Calculated properties

Within ωB97X-D3(BJ), gaseous SnH2(OMe) (name: dihydrido(methoxo)tin) is found to have a charge on the Sn atom from Hirshfeld population analysis (HPA) of 0.40 e, an algebraically smallest Hirshfeld (stockholder) charge on one hydrogen atom bound solely to the central tin of -0.09 e, a highest net Hirshfeld charge among H atoms bonded only to the central Sn of -0.08 e, a Hirshfeld charge on the methoxy ligand of -0.24 e, a Hirshfeld atomic spin population of tin of 0.71 and a Hirshfeld spin population ρ_spin of each single-atom H substituent on the central Sn of 0.09. Within r2SCAN ΔSCF on HSE06 geometries, an O atom (bonded to 1 Ga at 1.90 Å, 1 In at 2.13 Å and 1 Hf at 2.17 Å; 3.6 Å from the defect's centre; 1.9 Å into the amorphous In3GaZn2O8 from the interface) at N on O's site with added H (charge +2; 1.6 Å into the amorphous In3GaZn2O8 from the interface) in a stack of HfO2 on In3GaZn2O8 (both amorphous) (remark: atoms' shifts narrowly missed their lab check; one small model of the interface; includes a wider rearrangement of the stack; a lower structure may be missing) is found to have an O 1s chemical shift relative to the same atom in the absence of the defect of 0.03 eV. Within r²SCAN, an O atom (bonded to 3 In and 1 Ga; 3.80 Å from the defect) at interstitial H (charge -1; as a hydroxyl; nearest metals Ga at 2.3 Å, Zn at 2.5 Å, Ga at 2.6 Å, In at 2.8 Å and In at 2.8 Å) in amorphous In-Ga-Zn oxide (In:Ga:Zn = 3:2:1) (remark: such values missed their lab check; a learned potential made the glass; metals trap two of the electrons, and in HSE06 such forms are almost never as stable as charge +1; includes a lasting rearrangement of the glass) is found to have a ¹⁷O quadrupole coupling C_Q (eQV_zz/h) of 2.21 MHz and an EFG asymmetry parameter η of 0.20. Dimethylbis(methylcyclopentadienyl)hafnium adsorbed on a full inhibitor layer of acetylacetone (enol) (bound by Hacac + NH2* → C5H7O2* + NH3; 3.4 per nm²) on amorphous Si3N4 with 4.3×10¹⁴ cm⁻² NH2 and 4.3×10¹⁴ cm⁻² NH (1.16 nm² cell) was studied in transition-state theory on ωB97M-V//r2SCAN+rVV10 (remark: not checked against measurements; one patch of a glass that a learned potential made; the slab has a lower form; with estimated vibrations), where its kB T² d ln k_des/dT for molecular desorption at 250 °C equals 0.77 eV, its log10 k_des (k_des in s⁻¹) for desorption of the intact molecule at 150 °C equals 9.2, its log10 k_des (k_des in s⁻¹) for desorption of the intact molecule at 250 °C equals 10.9 and its log10 k_des (k_des in s⁻¹) for desorption of the intact molecule at 350 °C equals 12.1.